Calculated properties

## a 3-layer stack of α-In2Se3-type In2S3 (fourfold side up) in AcBbA BaCcB CbAaC stacking, sites lettered from the bottom, anions in capitals
rev-vdW-DF2 results
remark: not checked against measurements; rough, as the gap is nearly or fully closed
spacing between the facing atomic planes of layers 1 and 2 (from the bottom): 2.959 Å
spacing between the facing atomic planes of layers 2 and 3 (from the bottom): 2.959 Å